amorphous GeSe, reaction Ge-Se + HF → Ge-F + H-Se of one molecule with one Ge-Se bond, at one 2.37 Å bond picked as typical, with the attacked Ge bonded to 2 Se and 2 Ge, and the leaving Se to 2 Ge at an angle of 107° to the bond by r2SCAN on r2SCAN+rVV10 geometries (remark: barely checked against measurements; a learned potential made the glass; other bonds change too; probably about 0.2 eV too low, to judge by coupled cluster on molecules) → ΔE‡ relative to the molecule's lowest minimum beside the bond 0.80 eV
Al3Sc in Pm-3m, L12 structure, in biaxial tension in (110), equal strains in the plane, free along its normal by DFT-r2SCAN → length of the most stretched Al–Al bond at 0% biaxial strain 2.887 Å, length of the most stretched Al–Al bond at 0.8% biaxial strain 2.910 Å, length of the most stretched Al–Al bond at 2% biaxial strain 2.945 Å, length of the most stretched Al–Al bond at 4% biaxial strain 3.002 Å, length of the most stretched Al–Al bond at 6% biaxial strain 3.060 Å, length of the most stretched Al–Al bond at 8% biaxial strain 3.118 Å
Ru(MeCp)2 adsorbed on Ru(0001) precovered with 7.5 CO per nm², slab area 1.59 × 10⁻¹⁴ cm² per cell by optB88-vdW//rev-vdW-DF2 (remark: the same calculation in rev-vdW-DF2 missed its lab check on clean surfaces) → Ead (negative = bound) -1.55 eV, adsorption energy relative to that on the clean surface (positive = destabilized) -0.29 eV
Ga vacancy near the interface of Si3N4 on polar Al0.25Ga0.75N, d = 3.2 Å from interface 1 on the Al0.25Ga0.75N side, metal-polar Al0.25Ga0.75N (0001) contacting Si3N4, 4×N coordination by DFT-HSE06 (remark: one site in one model; the defect moves or rebonds away from this site; this method missed its lab check) → energy of the +4/+3 transition level relative to the valence-band edge of Al0.25Ga0.75N 0.16 eV, conduction band minimum of Al0.25Ga0.75N minus the (+4/+3) charge transition level 3.56 eV, ε(+4/+3) − E_VBM, a-Si3N4 -0.62 eV, (+4/+3) charge transition level below the CBM of amorphous Si3N4 5.06 eV, energy of the +3/0 transition level relative to the valence-band edge of Al0.25Ga0.75N 0.99 eV, conduction band minimum of Al0.25Ga0.75N minus the (+3/0) charge transition level 2.73 eV
SiO2 on 4H-SiC(11-20), Si vacancy (charge +2; 3.8 Å into the 4H-SiC from the interface; nearest its centre are C at 0.5 Å, C at 1.6 Å and C at 1.6 Å) in a stack by PBEsol on HSE06 geometries (remark: atoms' shifts narrowly missed their lab check; one small model of the interface; atoms move off their sites) → defect-induced initial-state ΔEB(C 1s) for one atom at a distance of 0.5 Å from the defect center 4.31 eV, initial-state ΔBE(C 1s) due to the defect (single atom, lower ΔBE of 2 site types 1.6 Å from defect center) 1.84 eV, defect-induced initial-state C 1s binding-energy shift for one atom 1.6 Å from the defect center (higher-valued of 2 site types at that distance) 1.96 eV, defect-induced initial-state ΔEB(C 1s) for one atom at a distance of 1.7 Å from the defect center 1.77 eV, defect-induced initial-state ΔEB(Si 2p) for one atom at a distance of 2.9 Å from the defect center 0.83 eV, defect-induced initial-state Si 2p binding-energy shift averaged over 4 atoms 3.0 Å from the defect center (lower-valued of 2 site types at that distance) 0.87 eV
formation of Mo5Si3(s) + 3 CH3NCH2(g) + 30 CO(g) + 6 H2(g) from 5 Mo(CO)6(g) + 3 SiH3N(CH3)2(g) by RPBE//rev-vdW-DF2 (remark: this method missed its lab check, putting depositions too far uphill) → reaction energy (electronic) 23.22 eV, reaction free energy at 200 °C with each gas at 1 bar 0.35 eV, reaction free energy at 300 °C with each gas at 1 bar -3.93 eV, reaction free energy at 400 °C with each gas at 1 bar -8.16 eV
Si in place of Hf paired with a vacancy of O at the 180° domain wall on (010) in polar orthorhombic (Pca21) HfO2, with the tetragonal pattern kept and the polar layers in register, charge 0, defect at (0, 0, 0) and (0.25, -0.25, 0.25) of the non-polar parent's cell, 3-fold O site, one defect per 53 Å² of wall, wall moving with oxygen staying in its cation tetrahedron by LDA on r2SCAN+rVV10 geometries (remark: not checked against measurements; the defect partly reverses its neighbours; the wall slides freely from some places; only estimated from the clean wall's barrier) → overall energy barrier for the domain wall to pass the defect, easier direction 1.081 eV, overall DW propagation barrier across the defect site (harder direction) 1.487 eV
porous organosilicate glass (SiCOH) with two methyl groups to three Si (modelled as Si27C18O45H54), reaction Si-CH3 + HBr → Si-Br + CH4 of one molecule with one Si-CH3 bond, at one 1.84 Å bond picked for a low transition state, with the attacked Si bonded to 3 O and 1 C, and the leaving C to 3 H and 1 Si at angles of 111°, 111° and 111° to the bond by r2SCAN+rVV10 (remark: this method missed its lab check on reaction energies; the glass is a bond-switching model) → reaction Gibbs energy including by-product desorption to the gas phase at 25 °C and 1 bar of each gas -0.92 eV, reaction Gibbs energy including by-product desorption to the gas phase at 400 °C and 1 bar of each gas -0.88 eV, reaction Gibbs energy including by-product desorption to the gas phase at 900 °C and 1 bar of each gas -0.79 eV
the gas-phase abstraction Mo((CH3)3CN)2Cl2 + SiH3 → Mo((CH3)3CN)2Cl + SiH3Cl by ωB97M-V//ωB97X-D3(BJ) (remark: this method missed its lab check on transition metals' reaction enthalpies) → ΔH_rxn at 298 K -61.0 kJ mol⁻¹, ΔG_rxn (100 °C, 1 bar) -67.5 kJ mol⁻¹, ΔG_rxn (200 °C, 1 bar) -69.3 kJ mol⁻¹, ΔG_rxn (300 °C, 1 bar) -71.0 kJ mol⁻¹, ΔG_rxn (400 °C, 1 bar) -72.7 kJ mol⁻¹
gas-phase protolytic ligand exchange between IrCl3 and (CH3)2NNH2 forming Ir(CH3N(CH3)NH)Cl2 and HCl by ωB97X-D3(BJ) → ΔS_rxn at 298 K and 1 bar -50.2 J/(mol K), ΣZPE(products) − ΣZPE(reactants) -7.7 kJ mol⁻¹
TiSi2 in Fddd, No. 70, Sb dissolved, element-rich limits at μi = μi(pure element) or where a vacancy formation energy reaches zero, other compounds neglected by optB86b-vdW on r2SCAN geometries (remark: the same calculation in r2SCAN missed its lab check) → activation energy for Si-vacancy-mediated diffusion at equilibrium under Ti-rich conditions, referenced to the most stable site 2.11 eV, equilibrium Ea for Si-vacancy-assisted diffusion from the ground-state site, Si-rich 2.94 eV
Si4O5N2/Si(001), Si atom (bonded to 2 O at 1.60 to 1.75 Å and 2 N at 1.67 Å; 1.6 Å from the defect's centre; 1.0 Å into the amorphous Si4O5N2 from the interface) at an N vacancy (charge +1; 0.4 Å into the amorphous Si4O5N2 from the interface) in a stack by HSE06 ΔSCF (remark: atoms' shifts narrowly missed their lab check; one small model of the interface; atoms move off their sites; the frozen core made Si's shifts 12% too large in test molecules; includes this model's interface dipole) → silicon 2p core-electron binding energy relative to its average inside the Si with the defect absent 3.77 eV
In-Zn-O in the amorphous phase (In:Zn at. ratio 5:1), O atom (neighbours In at 2.07 Å (which has 5 O), In at 2.07 Å (6 O), In at 2.26 Å (6 O), In at 2.48 Å (6 O); 2.74 Å from the defect) at an O vacancy (charge +2; the missing O was bonded to 1 In and 2 Zn; nearest metals In at 2.2 Å, Zn at 2.3 Å, Zn at 2.5 Å, In at 3.2 Å and In at 3.7 Å) by r2SCAN ΔSCF (remark: not checked against measurements; a learned potential made the glass; without the cell's charged background, about 0.2 eV higher per unit of positive charge) → O 1s core-level binding energy shift relative to the O average in the defect-free film 0.26 eV
rutile SnO2 in P42/mnm, Ga on Sn's site, charge +1 by r2SCAN + T-matrix (remark: not checked against measurements; the defect's scattering is probably a little low; a charged defect's resonance can depend on the cell's size) → lowest frequency of resonant phonon scattering, identified from phase shifts, sharp or broad 4.4 THz
Gd-doped monoclinic HfO2 (P21/c) with Gd on 6.25% of cation sites and charge-compensating vacancies on 1.56% of O sites, coherent with the (001) plane of the polar phase at +2% biaxial strain, in its own most stable orientation, one SQS supercell (Hf30Gd2O63) by DFT-PBEsol (remark: not checked against measurements) → energy relative to the polar o-phase (Pca2_1) film -78.8 meV per formula unit
HfO2, struck O lattice atom, monoclinic P2_1/c baddeleyite structure with a < b < c and β = 99°, CN = 3 (Hf), 192-atom cell, 0 K, knock-on direction [0.56 1 0.7], 55° off aiming at a bonded neighbour, line of flight 0.8 Å from the O atom 2.7 Å in front by r2SCAN molecular dynamics (remark: this method missed its lab check in oxides) → displacement threshold energy Ed for creating a stable defect of any kind 34.2 eV, displacement threshold Td for generating any Frenkel pair 34.2 eV